Computed values

O4 Pt1 Sn1 in I41md / r2SCAN meta-GGA (remark: signs depend on the cell's orientation) / piezoelectric strain constant d15: -0.6 pC/N / piezoelectric strain constant d31: 0.3 pC/N / piezoelectric strain constant d33: -0.5 pC/N
Ga1 La1 Se2 in Cm / r2SCAN+rVV10 and r2SCAN (remark: signs depend on the cell's orientation) / piezoelectric strain constant d31: -2.4 pC/N / piezoelectric strain constant d32: -2.2 pC/N / piezoelectric strain constant d33: 4.1 pC/N / piezoelectric strain constant d35: -0.1 pC/N
F1 O1 P1 in P21 / r2SCAN+rVV10 and r2SCAN (remark: signs depend on the cell's orientation) / piezoelectric strain constant d14: 4.9 pC/N / piezoelectric strain constant d16: -4.4 pC/N / piezoelectric strain constant d21: 4.8 pC/N / piezoelectric strain constant d22: 2.3 pC/N / piezoelectric strain constant d23: -7.6 pC/N / piezoelectric strain constant d25: 16.2 pC/N
As1 Ca1 Sb1 Sr1 Zn1 in Cmc21 / r2SCAN+rVV10 and r2SCAN (remark: signs depend on the cell's orientation) / piezoelectric strain constant d15: 1.6 pC/N / piezoelectric strain constant d24: 23.0 pC/N / piezoelectric strain constant d31: 0.8 pC/N / piezoelectric strain constant d32: 16.9 pC/N / piezoelectric strain constant d33: -18.3 pC/N